First-principles data

Q: What does PET-MAD-S 1.6 (machine-learned potential) give for InK2F5 (space group P4/mmm)?
A: The atomic volume is 19.3 Å^3/atom.

Q: What does r²SCAN give for PdRh2Ti3 (space group P4/mmm)?
A: The net magnetic moment μ is 0.28 μB/atom.

Task: estimate the PET-OMat-S (machine-learned potential) result for In3P2Sb (space group I-4m2).
Answer: shear modulus (VRH average) 23.97 GPa, VRH Young's modulus 61.74 GPa, second-order elastic constant C11 85.59 GPa, second-order elastic constant C12 20.80 GPa, second-order elastic constant C13 38.79 GPa and second-order elastic constant C33 68.26 GPa

Q: What does HISS give for BeCdSnSiP4 (space group I-4)?
A: The theoretical minimum direct band gap is 2.412 eV.

Q: What does r²SCAN give for ZrTaW2Si2 (space group Fmm2)?
A: The electronic density of states near the Fermi level (within about 0.2 eV) is 0.709 states/eV per atom.

Q: What does PET-MAD-S 1.6+D3(BJ) (machine-learned potential) give for H5NF2 (space group Imm2) (remark: without LO-TO splitting)?
A: The maximum zone-center phonon frequency (no LO-TO splitting) is 3377 cm⁻¹.

Q: What does PBEsol give for Pd3Fe2Mn (space group P4/mmm) (remark: not the ground state)?
A: The electronic density of states near the Fermi level (within about 0.2 eV) is 0.680 states/eV per atom, the electron spin polarization in an energy window around EF is -56.92 %, the shear modulus (VRH average) is 80.08 GPa, the VRH Young's modulus is 209.3 GPa, the second-order elastic constant C11 is 310.8 GPa and the second-order elastic constant C12 is 71.85 GPa.

Task: estimate the PBEsol result for Ga2In2As3Sb (space group P3m1) (-0.8% uniaxial strain along [1-100]).
Answer: atomic volume 26.8 Å^3/atom